Simulation summary

crystal & system & method & remark & result \\
\hline
gas-phase reaction Ru(MeCp)(dmpd) + NH3 → Ru(dmpd)(NH2) + MeCpH & dmpd: 2,4-dimethylpentadienyl & ωB97M(2)//PBE0-D3(BJ) & not checked against measurements & enthalpy change of the reaction at 298 K 270.2 kJ mol⁻¹ \\
polar orthorhombic (Pca21) HfO2 with Mg on 3.12% of the cation sites and compensating vacancies on 1.56% of the O sites & (001) film at -3% biaxial strain, one quasi-random Hf31MgO63 cell, single domain, axis 1 the long one and 3 along the polarization as counted from fluorite & r2SCAN+rVV10 & not checked against measurements & elastic constant C$_{44}$ 96 GPa; elastic constant C$_{55}$ 107 GPa; elastic constant C$_{66}$ 153 GPa \\
polar orthorhombic (Pca21) ZrO2 with Yb on 6.25% of the cation sites and compensating vacancies on 1.56% of the O sites & stress-free, one quasi-random Zr30Yb2O63 cell, single domain, axis 1 the long one and 3 along the polarization as counted from fluorite & r2SCAN & not checked against measurements & piezoelectric coefficient d$_{33}$ -1.6 pm/V; piezoelectric coefficient d$_{31}$ -2.6 pm/V; piezoelectric coefficient d$_{32}$ -3.1 pm/V; piezoelectric coefficient d$_{15}$ -3.0 pm/V; piezoelectric coefficient d$_{24}$ 8.9 pm/V; d33,f piezo coefficient of a clamped thin film (c-axis direction) -3.33 pm/V \\
rearranged bare monoclinic HfO$_{2}$(001) after adsorption of 2.8 HF/nm² & in-plane supercell area: 1.05 nm2 & r2SCAN+rVV10 & a rebuilt layer, which a real surface needn't reach & mean net atomic charge (Bader) of added H with 1 O neighbors 0.61 e; mean H-O bond length for added hydrogen bonded to 1 O 0.968 Å \\